Calculated properties

At the r²SCAN on r²SCAN+rVV10 geometries level, an O atom (in C12H14O3Y; bonded to 2 O) of the adsorbed product of the step O-Y(MeCp)2* + O3 → O-Y(MeCp)(MeCpO3)* (earlier: Y(MeCp)3 binds at O-H and loses MeCp as MeCpH) on α-cristobalite SiO2(101) with 4.9 single silanols per nm² (coverage 0.61 per nm²) (remark: the product may have lower forms; less sure, as electrons probably drifted into a level that the hole pulls down) shows a Bader charge of O (with the core hole, counting its charge) of 0.01 e and an adsorbate's gain of Bader electrons with the core hole (which overstates the charge transfer) of 0.07.
At the HISS level, a Ga vacancy near the SiO2 interface on both polar faces of Al0.25Ga0.75N (3.9 Å into the Al0.25Ga0.75N from interface 2, the N face, (000-1), of Al0.25Ga0.75N against SiO2, at a site bonded to 4 N, Fermi level at the VBM of Al0.25Ga0.75N, against α-Ga) (remark: one site in one model; a broken-symmetry spin state; a hybrid's energy for a metal is a doubtful reference; not checked against measurements) shows a formation energy (charge +1) of 6.50 eV.
According to LAK on r²SCAN geometries, an O atom (bonded to 2 In and 1 Ga at 1.85 to 2.28 Å) in amorphous In-Ga-O with In:Ga = 2:1 (non-defective cell, melt-quench realization 5) (remark: such values missed their lab check; a learned potential made the glass) has a quadrupole coupling C_Q of ¹⁷O of 4.65 MHz.
At the DD-r²SCAN level, Zr on Hf's site next to interstitial Cu in monoclinic HfO2 (P21/c) (in its lowest form at each charge) (remark: the supercell may bias an open shell's anisotropy; not checked against measurements) shows a lowest principal value of the elastic dipole (positive if it expands the crystal) (charge +2, Fermi level at the valence band top) of 1.7 eV, a middle principal value of the elastic dipole (positive if it expands the crystal) (charge +2, Fermi level at the valence band top) of 10.5 eV and a highest principal value of the elastic dipole (positive if it expands the crystal) (charge +2, Fermi level at the valence band top) of 14.9 eV.
At the PBEsol level, randomly placed F atoms on Ir sites in cubic Ir (Fm-3m) (5.8 defects per 100 lattice sites) (remark: many defects may have changed form on relaxing) shows a root-mean-square displacement of the atoms from their lattice sites of 0.17 Å and a largest principal strain against the perfect crystal at equal volume (in any cell, uncertain by up to 2 points) of 0.2 %.
According to rev-vdW-DF2, the reaction Al(N(CH3)2)* → Al* + N(CH3)2* on Al-terminated NiAl(100) (remark: this method missed its lab check) has an activation barrier from the adsorbed reactant of 0.80 eV.
At the TASK level, the In_P point defect near the Al2O3/In-terminated InP(001) heterointerface (7.8 Å into the InP from interface 2, the lower cation-terminated (001) face of InP against Al2O3, at a site bonded to 4 In) (remark: one site in one model; shallow levels aren't counted) shows a stable charge with the Fermi level at the VBM of InP of 2 e and a stable charge with the Fermi level at the CBM of InP of -2 e.
According to r²SCAN+rVV10 on rev-vdW-DF2 geometries, an ordered monolayer of the alkene C6H12 (Ge-H* + R-CH=CH2 → Ge-CH2CH2R*, R = butyl) on (111)-oriented germanium passivated with one hydrogen atom on each topmost atom (remark: not checked against measurements; a small difference, which magnifies errors) has a reaction energy per added molecule (on going from 3.61 to 4.81 per nm², negative if favourable) of -1.8 eV.
According to r2SCAN, hexagonal WC (P-6m2) (WC-type, equibiaxial tensile strain in the (0001) plane, relaxed along the plane normal) has a strain normal to the plane (at 12% biaxial strain) of -3.3 % and a strain normal to the plane (at 14% biaxial strain) of -3.7 %.
According to r²SCAN on r²SCAN+rVV10 geometries, an N atom (in C4H12N2Sb; bonded to 2 C and Sb; one of 2 alike) of the adsorbed product of the step Si-H* + Sb(NMe2)3 → Si-Sb(NMe2)2* + HNMe2 on hydrogen-passivated Si(100)-2×1 surface with a single H on every dimer atom (at a coverage of 0.85/nm²) (remark: the product may have lower forms) has a Bader charge of N (ground state) of -1.24 e and a range of the initial-state N 1s shifts over the like atoms (highest less lowest) of 0.10 eV.
According to HSE06 ΔSCF on r²SCAN+rVV10 geometries, a C atom (bonded to O and Ru; one of 2 alike) of intact adsorbed RuCpEt(CO)2 on OH-terminated m-ZrO2(-111) (4.5 bridging OH nm⁻²) (at a coverage of 0.75/nm²) (remark: its lab check passed, but had no case like this) has a core-level C 1s binding energy (from the vacuum level of the adsorbate-free surface, calibrated to one measured line) of 292.84 eV.
At the rev-vdW-DF2 level, the band of the torsion of CH3 bonded to two Mo and Pt (mixed with the symmetric Mo-C stretch of CH3 bonded to two Mo and Pt; one mode per cell) at the reacting site after the step Pt(MeCp)Me3 → Pt(MeCp)Me2* + Me* on adsorbate-free Mo(110) (simulation cell of 1.1 nm²) (remark: such values missed their lab check in r2SCAN+rVV10; other bonds also changed, which the equation doesn't show; the product may have lower forms) shows a harmonic wavenumber of 383 cm-1.
At the RPBE ΔSCF on r²SCAN+rVV10 geometries level, a C atom (in C3H7Si; bonded to 2 H and Si, and to 3 Ti of the surface; one of 2 alike) of reacted SiMe3Cl (split into C3H7Si (on Ti), 2 × H (on Ti) and Cl (on Ti)) on adsorbate-free Ti(0001) (at a coverage of 0.84/nm²) (remark: not checked against measurements; other products may be lower) shows a core-level C 1s binding-energy shift (relative to C bonded to 3 H and Si in gaseous SiMe3Cl, after adding the adsorbate-free surface's work function) of -2.19 eV.
At the binary-encounter-Bethe (BEB) theory on Hartree-Fock orbitals with an ωB97M-V threshold level, gaseous CoH(CO)3 (name: tricarbonylhydridocobalt) (remark: not checked against measurements; its ionization threshold is unsure) shows an electron-impact ionization rate coefficient (Maxwellian electrons, kT = 2 eV) of 2.7e-16 m³/s, an electron-impact ionization rate coefficient (Maxwellian electrons, kT = 3 eV) of 1.7e-15 m³/s, an electron-impact ionization rate coefficient (Maxwellian electrons, kT = 5 eV) of 1e-14 m³/s and an electron-impact ionization rate coefficient (Maxwellian electrons, kT = 10 eV) of 5.8e-14 m³/s.
At the HSE06 on r²SCAN+rVV10 geometries level, Ca/Si co-doped rocksalt Al0.67Sc0.33N with 8.33% Ca and 8.33% Si on the cation sites (relaxed lattice parameters and positions (zero stress), one Al24Sc16Si4Ca4N48 SQS, no configurational averaging) (remark: not checked against measurements) shows a highest filled level relative to the wurtzite phase's (aligned at the anions) of 0.96 eV and a lowest empty level relative to the wurtzite phase's (aligned at the anions) of -0.65 eV.
According to DD-PBE0 on HSE06 geometries, the iron–oxygen complex (Fe(Ga)–O(N)) in GaN (charge 0, spin 2, about Cs symmetry, nucleus: Ga with 4 N at 1.92 to 1.96 Å, 3.09 Å from the atom with the most spin, mean of 2 alike) (remark: the isotropic part lacks core polarization) has an isotropic ⁶⁹Ga hyperfine coupling a of 8.80 MHz and an axial ⁶⁹Ga hyperfine coupling b (A∥ = a + 2b) of 0.74 MHz.